First-principles data

Formula & Case & Theory & Remark & Result \\
\hline
gas-phase reaction Te(OiPr)2 + NH3 → Te(NH2)(OiPr) + iPrOH & - & r2SCAN-D4//PBE0-D3(BJ) & not checked against measurements & ΔH(298 K) of reaction 14.0 kJ mol⁻¹ \\
W(CO)6 adsorbed on AlN(0001), with NH2 on three in four of the top Al atoms and NH3 on the rest & coverage 1.00 per nm², intact & HSE06-D3//r2SCAN+rVV10 & not checked against measurements; the slab has an unscreened polarization field & E$_{ads}$ (negative for stable adsorption) -0.52 eV \\
ZnO (zinc(II) oxide) & point defect $\mathrm{Pb_{Zn}}$ & r²SCAN & - & net atomic charge of Pb from Bader analysis, defect charge state +2 1.94 e; net atomic charge of Pb from Bader analysis, defect charge state +1 1.59 e; net atomic charge of Pb from Bader analysis, defect charge state 0 1.31 e \\
InGaZnO$_4$ quenched into the amorphous state at 3 K ps⁻¹ & In atom (bonded to 5 O; 3.03 Å from the defect) at interstitial H (charge +1; as a hydroxyl; nearest metals Ga at 2.3 Å, Ga at 2.7 Å, In at 2.8 Å, Zn at 2.9 Å and In at 3.0 Å) & LAK on r2SCAN geometries & such values missed their lab check, which had only other elements; a learned potential made the glass; includes a lasting rearrangement of the glass & ¹¹⁵In nuclear quadrupole coupling constant (C_Q) 129 MHz \\